## substrate-free ultrathin film of anatase-type TiO₂ (parent space group I41/amd, (100) orientation, 8 cation layers), in-plane lattice relaxed, with areas as cut, bare
one-shot HSE06 on r2SCAN+rVV10 orbitals and geometries results
remark: not checked against measurements; these methods wrongly put other TiO2 phases below rutile
total energy minus that of the bulk rutile (P42/mnm) phase: 96.6 meV per cation
relative energy of the corresponding bulk phase (bulk rutile, P42/mnm, taken as zero): -90.5 meV per cation